YMnCo (Imma), -1% biaxial strain in the (001) plane / MACE-MPA-0 (machine-learned potential) / energy difference ΔE with respect to the unstrained lattice 0.813 meV per atom / mean in-plane stress (negative in compression) -0.819 GPa
WS₃ (Pm-3m, #221), ε_biax = +4.5% in the (001) plane / LDA (remark: without LO-TO splitting) / top zone-centre optical mode 399 1/cm
Fe₂Co₃Ni₃ (P-4m2, #115), ε_biax = -1% in the (001) plane / MEAM (force field) / energy difference ΔE with respect to the unstrained lattice 1.936 meV per atom / mean in-plane stress (negative in compression) -2.801 GPa
Pb₂NbSnO₆ (P4/mmm, #123) / r2SCAN / volume 13.6 Å3/atom